DFT results

cubic In2O3, Ir atom occupying an In lattice site (Ir_{In}), charge +3, spin 3/2, on the In site with 6 O at a mean 2.18 Å, about S6 symmetry, nucleus: In with 6 O at 2.09 to 2.38 Å, 3.4 Å from the atom with the most spin, mean of 6 alike by PBEsol on HSE06 geometries (remark: the sign means little, as η is near 1) -> indium-115 quadrupole coupling constant eQV_zz/h 191 MHz